First-principles data

compound & symmetry & theory & energy of formation [eV/atom] \\
\hline
LaZnSn$_{2}$ & P2$_{1}$/m & PBEsol & -0.50 \\
Hf$_{2}$IrRhFe$_{2}$Ga$_{2}$ & P-4m2 & r2SCAN & -0.57 \\